DFT results

According to vdW-DF, the (010) surface of YSc5P6 [C2/m, no. 12] (11.3 Å film) (remark: doubtful: it includes the strain energy of another functional's geometry) has a surface formation energy of 1.59 J m-2.

At the PET-OMat-S (machine-learned potential) level, the (110) surface of Ti3Cu [P4/mmm, no. 123] (8.1 Å film) shows a surface formation energy of 1.68 J m-2.

According to r²SCAN, bromine incorporated on the sulfur sublattice (BrS) in CdZn2STe2 [Imm2, no. 44] (1 in 5) has a ΔE_sub of 1.18 eV.

According to MS1, a neutral Sc vacancy in ScAgZrSe4 [Imma] (28-atom cell, from the pure elements) (remark: doubtful: it includes the strain energy of another functional's geometry) has a formation energy of 6.90 eV.